DFT results

formula  system  functional  remark  result
bare m-HfO2(001) surface  ordered monolayer of the carboxylic acid C12H24O2 (R-COOH → RCOO* + H*, R = undecyl, H* on a surface anion)  BEEF-vdW on rev-vdW-DF2 geometries  not checked against measurements; a small difference, which magnifies errors; at one density or more, includes a rearrangement of the surface  ΔE_rxn per additional molecule for a coverage change from 2.53 to 3.79 nm⁻² (exothermic if negative) -1.9 eV
pristine W(110)  ordered monolayer of the carboxylic acid C7H6O2 (R-COOH → RCOO* + ½ H2, R = phenyl)  optB88-vdW on rev-vdW-DF2 geometries  not checked against measurements; a small difference, which magnifies errors  ΔE_rxn per additional molecule for a coverage change from 4.04 to 4.72 nm⁻² (exothermic if negative) -3.2 eV